Crystal	Space group	Functional	net magnetization [μB/atom]
Mn4Co5Ga	P4/mmm, No. 123	DFT-r2SCAN	0.0